IrBiP in #14 / DFT (r2SCAN) / highest infrared-active longitudinal optical mode frequency: 413 1/cm
orthorhombic NdFeO3 / r2SCAN+U and HSE06 / highest infrared-active longitudinal optical mode frequency: 648 1/cm
RuPSe in P21/c / DFT (r2SCAN) / highest infrared-active longitudinal optical mode frequency: 411 1/cm
Zn3Mn9O16 in P-4m2 / r2SCAN+U and HSE06 / highest infrared-active longitudinal optical mode frequency: 721 1/cm